First-principles data

r2SCAN ΔSCF on r2SCAN+rVV10 geometries run on bare NiSi(010), in the setting Pnma, whose b is the shortest axis, surface Ni atom (bonded to H and 5 Si, and to Si of the adsorbate; 0.2 Å above the adsorbate-free surface's top heavy atom) beside intact adsorbed SiH4, coverage 0.89 per nm² (remark: its lab check passed, but had no case like this; the thin slab distorts; the surface is metastable, as it has a lower form; at best metastable, as a reacted form is lower) finished: core-level Ni 2p3/2 binding-energy shift (relative to the substrate's own line) = -0.51 eV, initial-state part of the Ni 2p3/2 shift (relative to the substrate's own line) = -0.31 eV, final-state (screening) part of the Ni 2p3/2 shift (relative to the substrate's own line) = -0.20 eV